Computed values

| formula | symmetry | theory | valence-band density-of-states effective mass [m0] | effective valence band density of states (300 K) [cm^-3] | energy separation ΔE to the next valence band [eV] |
|---|---|---|---|---|---|
| C12H18AgN5O3S | Pmn21 | r2SCAN+rVV10 | 8.3 | 6e+20 | 0.00 |